Computed values

cassiterite (SnO2), arsenic atom occupying an oxygen lattice site (AsO), charge state +5, off-site As (interstitial–vacancy-like), free-carrier scattering neglected, defect concentration 1×10²⁰ cm⁻³, directionally averaged | r²SCAN + T-matrix and Boltzmann transport (remark: this method missed its lab check on dopants that give free carriers; the defect's scattering is probably a little low; its structure depends on the supercell's size) | lattice thermal conductivity at 200 K 25.9 W/(m K) | lattice thermal conductivity at 400 K 16.2 W/(m K) | lattice thermal conductivity at 600 K 12.2 W/(m K)
diamond-cubic Ge, substitutional tellurium (TeGe), N_defect = 1E+20 cm-3, zero defect charge | r²SCAN + T-matrix and Boltzmann transport (remark: this method missed its lab check; sensitive to a small gap between the defect's levels) | lattice thermal conductivity at 200 K 51.9 W/(m K) | lattice thermal conductivity at 400 K 29.4 W/(m K) | lattice thermal conductivity at 600 K 20.7 W/(m K)
wurtzite ZnO (P63mc), Mn on Zn's site, charge +1, 4 unpaired electrons, no free-carrier scattering, 1e20 defects/cm³, averaged over directions | PBEsol (partly with r²SCAN force constants) + T-matrix and Boltzmann transport (remark: the same calculation in r2SCAN missed its lab check on dopants that give free carriers; the defect's scattering is probably a little low; leaves out scattering by the defect's spin or reorientation; from a small supercell, whose images affect the defect strongly; sensitive to a small gap between the defect's levels) | lattice thermal conductivity at 200 K 52.9 W/(m K) | lattice thermal conductivity at 400 K 25.8 W/(m K) | lattice thermal conductivity at 600 K 16.4 W/(m K)
zinc-blende InP, nitrogen interstitial (N_i), charge state q = 0, spin S = 1/2, defect density 1×10²⁰ cm⁻³ | r²SCAN + T-matrix and Boltzmann transport (remark: this method missed its lab check; leaves out scattering by the defect's spin or reorientation; rough, as an atom is too loosely held to be harmonic) | lattice thermal conductivity at 200 K 33.9 W/(m K) | lattice thermal conductivity at 400 K 19.1 W/(m K) | lattice thermal conductivity at 600 K 13.4 W/(m K)
α-Al2O3, nickel interstitial (Ni_i), defect charge q = 0, n_def = 1 × 10^20 cm^-3, orientation-averaged | PBEsol (partly with r²SCAN force constants) + T-matrix and Boltzmann transport (remark: the same calculation in r2SCAN missed its lab check) | lattice thermal conductivity at 200 K 35.5 W/(m K) | lattice thermal conductivity at 400 K 18.6 W/(m K) | lattice thermal conductivity at 600 K 13.1 W/(m K)